First-principles data

compound  symmetry  theory  energy of mixing from In3Al2P3Sb2 and Ga3Al2P3Sb2 in the R3m structure [meV/atom]
In<sub>5</sub>GaAl<sub>4</sub>P<sub>6</sub>Sb<sub>4</sub>  Cm, No. 8  SG4  10.46
InGa<sub>5</sub>Al<sub>4</sub>P<sub>6</sub>Sb<sub>4</sub>  Cm, No. 8  PBEsol  -1.619